Computed values

crystal & symmetry & case & theory & remark & result \\
\hline
substrate-free HfO2 film 5 cation layers thick, cut parallel to the (101) plane of the tetragonal P42/nmc crystal & - & indexing cell: 3.6 × 3.6 × 5.2 Å, adsorbates: none & PBEsol on r2SCAN+rVV10 geometries & not checked against measurements; it may have no barrier to the lower form; only metastable & surface energy (mean of both faces) 1.24 J/m²; energy relative to the bulk monoclinic (P21/c) phase 481.3 meV per cation; magnitude of the difference between its faces' vacuum levels 0.00 eV \\
clean (111) surface of copper & - & HfI4 adsorbed on a full inhibitor layer of 3-hexyne (bound by hexyne → C6H9* + ½ H2; 2.7 per nm²), less one molecule per cell,, 1.48 nm² supercell & transition-state theory on optB88-vdW//r2SCAN+rVV10 & not checked against measurements; the inhibitors move aside, over an unknown barrier; with estimated vibrations & Arrhenius activation energy of molecular desorption (250 °C) 2.15 eV; log10 of the rate constant of molecular desorption in s⁻¹ (150 °C) -7.4; log10 of the rate constant of molecular desorption in s⁻¹ (250 °C) -2.5; log10 of the rate constant of molecular desorption in s⁻¹ (350 °C) 0.8 \\
Ir(111), with a quarter layer of O in fcc hollows (2×2) & - & O atom (bonded to H, and to Ir of the surface) of intact adsorbed OH, coverage 0.98 per nm² & r2SCAN ΔSCF on r2SCAN+rVV10 geometries & - & core-level O 1s binding energy (from the Fermi level, calibrated to one measured line) 529.43 eV \\
aqueous cleavage of the Si-O bond of Si(OH)2-O in the ring Si(OH)2O(SiH2O)4 (a cluster model of SiO2) by OH⁻ & - & associative attack at 1 molar etchant, with 3 more water molecules included explicitly & PBE0-D3(BJ)/SMD//B3LYP-D4 & this method missed its lab check & Gibbs energy barrier at 25 °C (largest rise from the reactants or any minimum reached first) 68.4 kJ/mol; log10 of the Eyring rate per bond in s⁻¹ (25 °C, 1 mol/L of etchant) 0.8 \\
wurtzite Al0.67Sc0.33N(0001) film sandwiched between two Al(111) electrodes under short-circuit boundary conditions & - & 8 cation planes thick, ordered alloy with zigzag chains of the rarer cation, fcc Al strained to fit the film, abrupt single-domain model, with 1/3 H added for each outermost cation at its top interface & LDA on r2SCAN+rVV10 geometries & not checked against measurements; an electrode reconstructed; such voltages were far off in lab checks, mostly with the wrong sign & built-in voltage (top electron barrier minus bottom, at zero displacement field) -0.04 V \\
amorphous In-Ga oxide (In:Ga = 3:1) & - & O atom (bonded to 2 In and 1 Ga; 2.94 Å from the defect) at interstitial H (charge -1; as H on metal; nearest metals In at 1.8 Å, In at 1.9 Å, Ga at 3.1 Å, In at 3.2 Å and In at 3.4 Å) & r2SCAN & such values missed their lab check; a learned potential made the glass; usually not the lowest form at this charge; includes a lasting rearrangement of the glass & quadrupole coupling C_Q of ¹⁷O 4.60 MHz; field-gradient asymmetry η 0.81 \\
monoclinic (P21/c) HfO2 with Eu on 12.5% of the cation sites and compensating vacancies on 3.12% of the O sites & - & stress-free, one quasi-random Hf28Eu4O62 cell & r2SCAN+rVV10 & not checked against measurements & mean optical permittivity 4.49 \\
4H-silicon carbide & - & O substitutional on C (O_C), at the k site of the C sublattice, magnetization 1 μB (charge state +1) and 0 μB (charge state 0), metastable geometry in charge state +1 & HSE06 & such barriers missed their lab check, and real ones can be far lower & classical capture barrier from the configuration-coordinate curves (hole capture at charge 0) 0.18 eV \\
Ti-doped m-Hf0.5Zr0.5O2 (P21/c), 3.12 cat% Ti & - & stress-free, Zr16Hf15TiO64 SQS supercell, one configuration & r2SCAN+rVV10 & not checked against measurements & mean optical permittivity 4.80 \\
amorphous In-Ga-Zn oxide (In:Ga:Zn = 3:1:1) & - & In atom (neighbours O at 2.05, 2.08, 2.11, 2.19 and 2.33 Å; nearest metal In at 3.17 Å; 2.08 Å from the defect) at an O vacancy (charge +2; the missing O was bonded to 1 In and 2 Ga; nearest metals Ga at 2.0 Å, In at 2.1 Å, Ga at 2.3 Å, Zn at 2.7 Å and In at 3.4 Å) & LAK ΔSCF on r2SCAN geometries & not checked against measurements; a learned potential made the glass; without the cell's charged background, about 0.2 eV higher per unit of positive charge & core-level In 3d binding-energy shift (relative to its element's mean in the defect-free film) 0.37 eV \\
regular Zn-O bonding site near the all-amorphous interface of HfO2 on InGaZn4O7 & - & 1.9 Å into the amorphous InGaZn4O7 from interface 2, total charge 0, reaction: Zn-O + H2 → Zn-H + H-O & r2SCAN & one path at one site in one model; may include a change elsewhere in the stack; only H's modes are counted; not checked against measurements & zero-point correction to the forward barrier (with hydrogen) -0.036 eV; zero-point correction to the forward barrier (with deuterium) -0.025 eV; zero-point correction to the reverse barrier (with hydrogen) -0.111 eV; zero-point correction to the reverse barrier (with deuterium) -0.079 eV; zero-point correction to the reaction energy (with hydrogen) 0.076 eV; zero-point correction to the reaction energy (with deuterium) 0.053 eV \\
bulk ZrF4 & C2/c & etch reaction ZrF4(s) + 4 Hhfac(g) → Zr(hfac)4(g) + 4 HF(g) & r2SCAN+rVV10 & - & overall reaction energy per atom removed 1.99 eV \\
a-InGaZnO4 & - & O atom (bonded to 1 Ga and 2 Zn; 3.19 Å from the defect) at an O vacancy holding one H (charge +1; as H on metal; the missing O was bonded to 1 In, 1 Ga and 1 Zn; nearest metals Ga at 2.0 Å, Zn at 2.0 Å, In at 2.5 Å, Zn at 3.2 Å and In at 3.4 Å) & LAK on r2SCAN geometries & such values missed their lab check; a learned potential made the glass & quadrupole coupling C_Q of ¹⁷O 4.99 MHz \\
O vacancy holding two H in amorphous In-Zn oxide (In:Zn = 5:1) & - & averaged across sites, EF at the CBM, relative to half the O2 and half the H2 energies & r2SCAN & a learned potential made the glass; not checked against measurements & formation energy (charge +2) 1.11 eV; formation energy (charge 0) 3.74 eV \\
H2* + O* → OH* + H* over Mo(110) at an O precoverage of 10.7 per nm² & - & surface cell area 1.12 nm² & rev-vdW-DF2 & this method missed its lab check on clean surfaces' barriers; the layer has a lower arrangement that the search missed; the layer rearranges into a higher form than its reference, and a lower one may exist & activation barrier from the separately adsorbed reactants 1.37 eV \\
thermal ALD of RhSi on Si-terminated MnP-type RhSi(011) (axes b < a < c) from Rh(acac)(CO)2, then SiH2I2 & - & doses: 10 Pa for 2 s then 100 Pa for 10 s, with 5 s purges, acac: acetylacetonate & a mean-field microkinetic model on r2SCAN+rVV10//rev-vdW-DF2 (worse than guessing on published processes) & this model missed its lab check; growth from the precursor alone may be false; the precursor already loosens a ligand as it lands; the model has no sink for the precursor's carbon, so any that stays limits growth; some by-products' volatility is assumed; no growth of RhSi, with solid C favoured; that may be false, as this functional puts deposition too far uphill & net Rh growth per cycle (100 °C) 0.00 atoms/nm²; net Si growth per cycle (100 °C) 0.00 atoms/nm² \\
otherwise clean Si(001)-(2×1) with rebonded SB step edges & - & reaction Br* + H* → HBr(g) (recombinative desorption) at two neighbouring rebonded atoms at a step's foot (Si-Br and Si-H), 4.73 nm² surface cell & RPBE//r2SCAN+rVV10 & r2SCAN+rVV10 missed its lab check on barriers; a structure isn't fully relaxed; no saddle was found; other bonds change too; the steps were kept buckled, though a level form with spins is lower in some methods & activation barrier 2.57 eV \\
a free-standing (110) film of 6 cation layers cut from tetragonal (P42/nmc) Hf0.5Zr0.5O2 & - & indexed on a 3.6 × 3.6 × 5.2 Å cell, Hf and Zr in alternate planes, at -1.5% biaxial strain, bare & HSE06 on r2SCAN+rVV10 geometries & not checked against measurements; it may have no barrier to the lower form; only metastable & surface energy (mean of both faces, relative to the equally strained crystal) 1.70 J/m²; energy relative to the bulk monoclinic (P21/c) phase without strain 596.1 meV per cation; magnitude of the difference between its faces' vacuum levels 0.01 eV \\
CH3C(C)N(ads) → CH3CC(ads) + N(ads) on the Co(0001) surface & - & - & harmonic transition-state theory on r2SCAN+rVV10//rev-vdW-DF2 & the same calculation in rev-vdW-DF2 missed its lab check on barriers & log10 of the forward rate constant in s⁻¹ (200 °C) 2.4; log10 of the forward rate constant in s⁻¹ (300 °C) 4.3; log10 of the forward rate constant in s⁻¹ (400 °C) 5.7; log10 of the backward rate constant in s⁻¹ (300 °C, per site at unit coverages) 3.0 \\
amorphous InGaZnO_x (In/Ga/Zn molar ratio 2/2/1) & - & O atom (bonded to 3 In and 1 Zn; to 3 In without the defect; 3.78 Å from the defect) at interstitial H (charge -1; as H on metal; nearest metals Zn at 1.6 Å, In at 2.1 Å, Ga at 2.7 Å, In at 2.8 Å and In at 3.3 Å) & r2SCAN & such values missed their lab check; a learned potential made the glass; usually not the lowest form at this charge; includes a lasting rearrangement of the glass & quadrupole coupling C_Q of ¹⁷O -3.27 MHz; field-gradient asymmetry η 0.73 \\
wurtzite AlN co-doped with Mg (16.7% of cation sites) and Ge (16.7% of cation sites) & - & stress-free, Al32Mg8Ge8N48 SQS supercell, one configuration & r2SCAN+rVV10 & - & volume per cation site 21.64 Å³; c/a ratio 1.604; mean internal parameter u 0.3810 \\
Pca2₁ HfO2 with La on 3.12% and Ta on 3.12% of the cation sites & - & stress-free, Hf30LaTaO64 SQS supercell, one configuration & PBEsol & not checked against measurements & lattice constant a 5.242 Å; lattice constant b 5.036 Å; lattice constant c 5.059 Å \\
reaction SnBr2(g) → SnBr(g) + Br(g) & - & - & B2GP-PLYP-D3(BJ)//ωB97X-D3(BJ) & not checked against measurements & bond dissociation energy at 0 K 3.36 eV \\
an isolated pair of neutral N and Cd atoms & - & lowest electronic state found, classical scattering by the repulsive part of the potential, by centre-of-mass energy & scalar-relativistic MP2 & not checked against measurements & momentum-transfer cross section (at 100 eV) 2.74 Å²; momentum-transfer cross section (at 300 eV) 1.59 Å²; momentum-transfer cross section (at 1000 eV) 0.799 Å²; momentum-transfer cross section (at 3000 eV) 0.357 Å² \\
[Ni(H2PO2)(H2O)5]+ in water & - & octahedral, triplet, ligand bound by 1 O; ligand, in any protonation state: hypophosphite & B3LYP-D4/C-PCM with no outer waters & - & O-H bond length of the most positive H 0.971 Å; zero-point energy 399.1 kJ/mol; coordination number of Ni 6 \\
Re2Hf & P63/mmc, No. 194 & crystal structure from r2SCAN & PBEsol + Boltzmann transport with a constant mean free path & the same calculation in r2SCAN missed its lab check & ordinary weak-field Hall coefficient at 295 K (negative if electron-like) (field along a) -0.698 ×10⁻¹⁰ m³/C; ordinary weak-field Hall coefficient at 295 K (negative if electron-like) (field along c) 3.84 ×10⁻¹⁰ m³/C; ordinary weak-field Hall coefficient at 295 K (negative if electron-like) (averaged over directions) 0.816 ×10⁻¹⁰ m³/C \\
amorphous SiO2 with 4.1 OH per 100 Å² of surface & - & reaction O-H* + Ru(tmm)(CO)3 → O-Ru(CO)3(tmm·H)* (Ru(tmm)(CO)3 = tricarbonyl(trimethylenemethane)ruthenium) at a full inhibitor layer of butanoic acid (bound by nPrCOOH + OH* → C4H7O2* + H2O; 3.4 per nm²), 1.45 nm² supercell & HSE06-D3(BJ)//r2SCAN+rVV10 & not checked against measurements; an unconfirmed saddle; one patch of a glass that a learned potential made; the slab has a lower form & transition-state energy (relative to the separated reactants) 1.37 eV; activation barrier (from the adsorbed state) 2.06 eV; shift of the transition-state energy by the inhibitor (inhibited less uninhibited surface, each at its best site) 1.26 eV \\
2H-MoTe2 (P63/mmc) with P on 6.25% of the Te sites (1.6×10²¹ cm⁻³) & - & bulk layered crystal, periodic array of neutral dopants, at the undoped r2SCAN+rVV10 lattice, no spin-orbit coupling & TASK on r2SCAN+rVV10 geometries & not checked against measurements; its carriers are neither clearly free nor bound; the valence band edge is ill-defined & shift on doping of the lowest level into which the valence band edge splits -0.339 eV; spectral weight of the lowest level into which the valence band edge splits 47 %; shift on doping of the second-lowest level into which the valence band edge splits 0.649 eV; spectral weight of the second-lowest level into which the valence band edge splits 46 % \\
amorphous InGaZnO_x (In/Ga/Zn molar ratio 5/1/6) & - & O atom (bonded to 1 In and 3 Zn; 3.68 Å from the defect) at interstitial H (charge -1; as a hydroxyl; nearest metals In at 2.5 Å, In at 2.6 Å, Zn at 2.6 Å, Zn at 2.7 Å and In at 2.9 Å) & r2SCAN & not checked against measurements; a learned potential made the glass; it may ionize in a larger cell; metals trap two of the electrons, and in HSE06 such forms are almost never as stable as charge +1; includes a lasting rearrangement of the glass; without the cell's charged background, about 0.2 eV higher per unit of positive charge; with the core hole its sign may differ & initial-state O 1s binding-energy shift (relative to its element's mean in the defect-free film) -0.44 eV; initial-state O 1s binding-energy shift (relative to the same atom without the defect) -0.18 eV \\
gas-phase dissociation GaCl2(dmae)⁺ → GaCl2⁺ + dmae & - & dmae: 2-dimethylaminoethoxo & ωB97M-V//ωB97X-D3(BJ) & not checked against measurements & dissociation energy at 0 K 3.84 eV \\
amorphous Ga-Zn oxide (Ga:Zn = 1:2) & - & Ga atom (neighbours O at 1.86, 1.88 and 1.94 Å; nearest metal Zn at 3.17 Å; 1.72 Å from the defect) with the most spin in its sphere at an O vacancy (charge +1; the missing O was bonded to 2 Ga and 2 Zn; nearest metals Ga at 1.7 Å, Zn at 2.4 Å, Zn at 2.7 Å, Ga at 2.9 Å and Zn at 3.3 Å) & LAK on r2SCAN geometries & not checked against measurements; a learned potential made the glass; it may ionize in a larger cell; the isotropic part lacks core polarization; this form is never the stable one in HSE06 & isotropic ⁶⁹Ga hyperfine coupling 3832 MHz; principal ⁶⁹Ga hyperfine value (smallest in size) 3753 MHz; principal ⁶⁹Ga hyperfine value (middle in size) 3755 MHz; principal ⁶⁹Ga hyperfine value (largest in size) 3987 MHz \\
AlCu & C2/m, No. 12 & randomly distributed substitutional Cu on Al sites, c = 12.0/100 per lattice site, or 24% relative to Al sites only & PBEsol & a cell changed shape, which a film might not allow & density 6.25 g/cm³; volume change from the perfect crystal with as many sites (uncertain by 0.5 points or more) -3.2 % \\